DFT results

* ZnCs2Si (space group Cmcm): DFT (r2SCAN) unit-cell parameter a 11.63 angstrom, b 7.873 angstrom, unit-cell parameter c 6.657 angstrom, theoretical density 3.914 g/cm³, average distance from each atom to its closest neighbor 3.043 angstrom, minimum interatomic distance 2.347 angstrom
* NbCs2ClI5 (space group I4mm): DFT (r2SCAN) unit-cell parameter a 8.274 angstrom, unit-cell parameter c 11.25 angstrom
* ZnCd5Te6 (space group Pm), bismuth at the tellurium position (site 5 of 6), substitution level 1/12: DFT (r2SCAN) unit-cell parameter a 7.919 angstrom, b 4.589 angstrom, unit-cell parameter c 11.30 angstrom, doped-site bond distance d_avg, averaged over the 4 nearest neighbours 2.794 angstrom, per-atom volume change ΔV/V0 0.483 %
* Ta2PdTe6 (space group C2/m): r²SCAN+rVV10 unit-cell parameter a 13.69 angstrom, b 3.603 angstrom, unit-cell parameter c 11.28 angstrom, theoretical density 8.262 g/cm³, average distance from each atom to its closest neighbor 2.716 angstrom, interaxial angle β in the conventional cell 116.9 °
* chalcopyrite ZnSiP2 (space group I-42d), Rh substituting for Si, 1 in 8: DFT (r2SCAN) unit-cell parameter a 5.380 angstrom, unit-cell parameter c 10.43 angstrom, doped-site bond distance d_avg, averaged over the 4 nearest neighbours 2.264 angstrom, per-atom volume change ΔV/V0 0.028 %
* InAgFr2Cl6 (space group Fm-3m): DFT (r2SCAN) unit-cell parameter a 10.58 angstrom
* rock-salt GaN (space group Fm-3m): hybrid DFT (HSE06) unit-cell parameter a 4.209 angstrom
* LaAuS2 (space group C2/m): DFT (r2SCAN) unit-cell parameter a 7.546 angstrom, b 4.602 angstrom, unit-cell parameter c 7.145 angstrom, theoretical density 5.821 g/cm³, average distance from each atom to its closest neighbor 2.444 angstrom, interaxial angle β in the conventional cell 113.1 °
* cubic NbC: DFT (PBEsol) unit-cell parameter a 4.448 angstrom; vs measured: a = 4.471 Å (cubic)
* Mo2VS4 (space group P-1), tantalum at the vanadium position, substitution level 1/4: DFT (PBEsol) unit-cell parameter a 3.137 angstrom, b 5.963 angstrom, unit-cell parameter c 6.561 angstrom, doped-site bond distance d_avg, averaged over the 6 nearest neighbours 2.447 angstrom, per-atom volume change ΔV/V0 1.450 %
* Au4Sn3 (space group I-43d), Sb substituting for Sn, 1 in 12: DFT (r2SCAN) unit-cell parameter a 8.444 angstrom, doped-site bond distance d_avg, averaged over the 8 nearest neighbours 2.968 angstrom, per-atom volume change ΔV/V0 0.305 %
* ScCo4Al3 (space group P4/mmm): DFT (r2SCAN) unit-cell parameter a 4.079 angstrom, unit-cell parameter c 5.828 angstrom
* Al4AgCo2 (space group R3m): DFT (PBEsol) unit-cell parameter a 2.783 angstrom, unit-cell parameter c 43.56 angstrom, theoretical density 5.689 g/cm³, average distance from each atom to its closest neighbor 2.508 angstrom, minimum interatomic distance 2.394 angstrom
* LaAu4ZnAl2 (space group R-3m): DFT (r2SCAN) unit-cell parameter a 4.405 angstrom, unit-cell parameter c 27.53 angstrom
* Ag2CuSn (space group P4/mmm), Pd substituting for Cu, 1 in 8: DFT (r2SCAN) unit-cell parameter a 4.030 angstrom, unit-cell parameter c 4.286 angstrom, doped-site bond distance d_avg, averaged over the 12 nearest neighbours 2.934 angstrom, per-atom volume change ΔV/V0 0.330 %
* Ga5P2As2Sb (space group C2): DFT (PBEsol) unit-cell parameter a 12.62 angstrom, b 5.659 angstrom, unit-cell parameter c 8.926 angstrom, theoretical density 5.014 g/cm³, average distance from each atom to its closest neighbor 2.406 angstrom, interaxial angle β in the conventional cell 134.8 °
* Sc4SbBi3 (space group P2/c), lead at the scandium position (next to 5 Bi and 1 Sb), dopant: Pb, 12.5%: DFT (r2SCAN) unit-cell parameter a 7.421 angstrom, b 8.598 angstrom, unit-cell parameter c 7.418 angstrom, doped-site bond distance d_avg, averaged over the 6 nearest neighbours 3.140 angstrom, per-atom volume change ΔV/V0 4.337 %
* AgZr2S4 (space group I41/amd), tantalum at the zirconium position, substitution level 1/8: DFT (r2SCAN) unit-cell parameter a 7.549 angstrom, unit-cell parameter c 10.65 angstrom, doped-site bond distance d_avg, averaged over the 6 nearest neighbours 2.519 angstrom, per-atom volume change ΔV/V0 -1.593 %
* Sc2NO (space group R-3m): DFT (r2SCAN) unit-cell parameter a 3.156 angstrom, unit-cell parameter c 15.54 angstrom
* HfRb2ClBr5 (space group I4mm), selenium at the bromine position (5-fold site), substitution level 1/20: hybrid DFT (HSE06) unit-cell parameter a 7.817 angstrom, unit-cell parameter c 10.57 angstrom, d_avg (doped site to nearest atom) 2.605 angstrom, per-atom volume change ΔV/V0 1.712 %
* PtPd4Ag4 (space group I4/mmm): DFT (r2SCAN) unit-cell parameter a 8.552 angstrom, unit-cell parameter c 3.918 angstrom, theoretical density 12.19 g/cm³, average distance from each atom to its closest neighbor 2.798 angstrom, average bond length from Ag to its 12 closest atoms 2.833 angstrom
* NbRh3 (space group Pm-3m), Al substituting for Rh, 4.17% Al: DFT (r2SCAN) unit-cell parameter a 3.869 angstrom, doped-site bond distance d_avg, averaged over the 12 nearest neighbours 2.745 angstrom, per-atom volume change ΔV/V0 0.248 %
* Ga3Au4Sr2Ge (space group C222), indium at the gallium position (4-fold site), substitution level 1/9: DFT (r2SCAN) unit-cell parameter a 6.433 angstrom, b 6.431 angstrom, unit-cell parameter c 10.51 angstrom, doped-site bond distance d_avg, averaged over the 4 nearest neighbours 2.783 angstrom, per-atom volume change ΔV/V0 1.258 %
* Bi2Ca3Sb (space group P63/mcm), titanium at the calcium position, dopant: Ti, 16.7%: DFT (r2SCAN) (remark: doubtful: the k-mesh, or the interpolation on it, may be too coarse) unit-cell parameter a 8.123 angstrom, unit-cell parameter c 6.693 angstrom, doped-site bond distance d_avg, averaged over the 6 nearest neighbours 2.943 angstrom, per-atom volume change ΔV/V0 -6.654 %
* Al3GaP2Sb2 (space group Cm), germanium at the antimony position (site 2 of 2), substitution level 1/12: DFT (r2SCAN) unit-cell parameter a 13.59 angstrom, b 4.056 angstrom, unit-cell parameter c 7.150 angstrom, doped-site bond distance d_avg, averaged over the 4 nearest neighbours 2.460 angstrom, per-atom volume change ΔV/V0 -1.025 %
* CdYbGe (space group P31m), indium at the cadmium position, substitution level 1/9: DFT (r2SCAN) unit-cell parameter a 7.272 angstrom, unit-cell parameter c 4.388 angstrom, doped-site bond distance d_avg, averaged over the 12 nearest neighbours 3.171 angstrom, per-atom volume change ΔV/V0 0.826 %
* CuAgLi5 (space group Imm2): DFT (r2SCAN) unit-cell parameter a 2.797 angstrom, b 3.972 angstrom, unit-cell parameter c 19.86 angstrom, theoretical density 3.101 g/cm³, average distance from each atom to its closest neighbor 2.679 angstrom, average bond length from Ag to its 12 closest atoms 2.814 angstrom
* La3Pt4 (space group R-3), Co substituting for Pt (site 2 of 3), 1 in 16: DFT (r2SCAN) unit-cell parameter a 13.88 angstrom, unit-cell parameter c 5.832 angstrom, doped-site bond distance d_avg, averaged over the 8 nearest neighbours 2.949 angstrom, per-atom volume change ΔV/V0 -0.758 %
* Zn2TiMg (space group Fm-3m): DFT (r2SCAN) unit-cell parameter a 6.332 angstrom, theoretical density 5.309 g/cm³, average distance from each atom to its closest neighbor 2.742 angstrom, minimum interatomic distance 2.742 angstrom
* MgCd4STe4 (space group P1): hybrid DFT (HSE06) unit-cell parameter a 4.533 angstrom, b 7.836 angstrom, unit-cell parameter c 10.08 angstrom, theoretical density 5.166 g/cm³, average distance from each atom to its closest neighbor 2.701 angstrom, average bond length from S to its 4 closest atoms 2.574 angstrom
* InAgYCa (space group F-43m), silicon at the indium position, substitution level 1/8: DFT (r2SCAN) unit-cell parameter a 7.409 angstrom, doped-site bond distance d_avg, averaged over the 8 nearest neighbours 3.096 angstrom, per-atom volume change ΔV/V0 -1.453 %
* Sn2Ca6O (space group Fm-3m), lead at the tin position, substitution level 1/8: DFT (r2SCAN) unit-cell parameter a 9.840 angstrom, doped-site bond distance d_avg, averaged over the 12 nearest neighbours 3.486 angstrom, per-atom volume change ΔV/V0 0.211 %